{"formula": "F-substituted β-Si₃N₄(0001) (6.0 F/nm² and 6.0 NH/nm² before substitution, 2.7 N/nm² removed, 3 F added per N removed)", "case": "1.50 nm² cell", "xc": "r²SCAN+rVV10", "remark": "a rebuilt layer, which a real surface needn't reach; from a provisional projection; this coverage is unstable against its neighbours, or a lower structure was missed", "average ICOHP of the intact Si–N back bonds before surface modification (lifted surface Si bonded to 2 added F) [eV]": -8.20, "bond-averaged ICOHP after modification between a lifted surface Si bound to 2 added F and the N neighbours to which it is still back-bonded [eV]": -8.55}